First-principles data

When ilmenite (TiFeO3) (+2% [0001] uniaxial strain) is calculated with PBEsol, the average lateral strain is -0.544 %.
We ran PBE on Ti6AlSiC4 in P-6m2 (-1% [1-100] uniaxial strain) and found that its average lateral strain is 0.203 %.
We ran PBE on tetragonal spinel ZnV2O4 (-1.2% [110] uniaxial strain) and found that its average lateral strain is 0.444 %.
We ran PBEsol on t-zirconium dioxide (-0.75% [110] uniaxial strain) and found that its average lateral strain is 0.163 %.
We ran PBEsol on BST50 in P4mm (-1.6% [110] uniaxial strain) and found that its average lateral strain is 0.519 %.
When ordered W0.4Mo0.6N in P-6m2 (+0.8% [0001] uniaxial strain) is calculated with PBE, the average lateral strain is -0.235 %.
When Sc3In2N5 in R-3m (+1% uniaxial strain along [0001]) is calculated with PBEsol, the average lateral strain is -0.193 %.
We ran PBE on Cu2Sb-type dimanganese antimonide (+3% [001] uniaxial strain) and found that its average lateral strain is -0.551 %.